Crystal & Method & Remark & Thermochemical threshold energy at 0 K [eV] \\
\hline
gas-phase dissociative electron attachment e⁻ + GeMe2Br2 → GeMeBr2⁻ + CH3 & CCSD(T)//ωB97X-D3(BJ) & not checked against measurements & 0.33 \\